Calculations on Fe2Pd3Au (P4/mmm) with PBEsol+DMFT yield a largest long-lived d-shell local moment in the paramagnetic state of 2.862 Bohr magnetons and a maximum instantaneous local moment of a d shell of 2.988 Bohr magnetons.
With DFT (PBEsol), we obtain for FeGeK2Te4 (I-42m) (-0.5% uniaxial strain parallel to [001]) a highest spin moment of any atom of 3.234 Bohr magnetons, a strain energy per atom of 0.127 meV/atom and a σ_uniaxial (tensile > 0) of -0.267 GPa.
With OFR2, we obtain for HfTiMnNi intermetallic (P4mm) a ΔEf of -0.36 eV atom⁻¹.
With TM, we obtain for C3O8Si (C2) an orientationally averaged effective hole mass (harmonic average) of 1.737 m_0 and a ΔE_mix vs. P41212 SiO2 and P41212 CO2 of 24.81 meV/atom.
Calculations on the niobium aluminum carbide Nb3AlC2 (P6_3/mmc) with TM yield a D(E) averaged from about 0.4 eV below to about 0.4 eV above EF of 0.271 states/eV per atom.
With WC, we obtain for CGeSi2 (P-4m2) a D(E) averaged from about 0.2 eV below to about 0.2 eV above EF of 0.093 states/eV per atom.
Calculations on Sc6HfZrCu4 intermetallic (I4/mmm) with DFT (PBEsol) yield a longitudinal sound velocity vl (polycrystalline) of 5.015 km/s, a transverse acoustic velocity vT in polycrystalline form of 2.761 km/s and a θD from the mean sound velocity of 346.6 K.
Calculations on the strontium rhodium arsenide SrRhAs (P6_3/mmc) with GAM yield a C33 of 69.51 GPa, a C44 of 22.03 GPa, a Poisson's ratio νH in the Hill approximation of 0.328, a longitudinal sound velocity vl (polycrystalline) of 3.910 km/s, a transverse acoustic velocity vT in polycrystalline form of 1.977 km/s and a θD from the mean sound velocity of 228.0 K.
With SevenNet-0 (machine-learned potential), we obtain for C7Mo2Si2Ti3 (R3m) a lowest zone-centre optic mode frequency (negative when imaginary) of 31.99 cm⁻¹.
With PBEsol+DMFT, we obtain for VCo3Al2 intermetallic (P4/mmm) (-1.2% uniaxial strain parallel to [001]) a largest long-lived d-shell local moment in the paramagnetic state of 0.454 Bohr magnetons, a maximum instantaneous local moment of a d shell of 1.886 Bohr magnetons and a mass enhancement factor of 1.646.
Calculations on BaGePRh2 (I4mm) with r2SCAN+rVV10 yield a D(E) averaged from about 0.2 eV below to about 0.2 eV above EF of 0.380 states/eV per atom.
With PET-OMat-S (machine-learned potential), we obtain for paramontroseite VO2 (Pnma) (+1.8% shear strain between [001] and [100]) (remark: doubtful: it relaxed to a cell whose proportions differ from the given one's by over 8%; without LO-TO splitting) a top zone-centre optical mode of 786 cm⁻¹. Experimentally, unstrained VO2 (low-temperature phase, P21/c) has a highest zone-centre phonon of 710 cm⁻¹ (infrared-active, E perpendicular to a_m, infrared spectroscopy).
Calculations on MgCu2GeTe3Se (Cm) with HSE06 hybrid DFT yield a ΔEf of -0.45 eV atom⁻¹.
With RS-DDH, we obtain for the aluminum scandium nitride AlScN2 (C2/m) (ε_biax = +1.5% in the (100) plane) a calculated energy gap of 1.93 eV.
Calculations on TiNbCr4 intermetallic (F-43m) with DFT-LDA yield a D(E) averaged from about 0.2 eV below to about 0.2 eV above EF of 0.680 states/eV per atom.
Calculations on BiMnO6Sb (P312) with HSE06 hybrid DFT yield a transverse acoustic velocity vT in polycrystalline form of 2.675 km/s and a θD from the mean sound velocity of 381.3 K.